TiW₄ [#12], (100) surface plane, film thickness 12.8 Å by GGA-PBEsol -> surface energy 3.68 J/m^2
BaBiO₂Br [#107], (100) surface plane, film thickness 4.1 Å by PBE+D3(BJ) -> surface energy 0.60 J/m^2
MnNiP [Pnma], (010) surface, 6.9 Å film by MACE-MPA-0 (machine-learned potential) -> surface energy 1.78 J/m^2
CaCuP [#194], (112̄0) surface plane, film thickness 4.0 Å by r²SCAN (remark: doubtful: it includes the strain energy of another functional's geometry) -> surface energy 1.14 J/m^2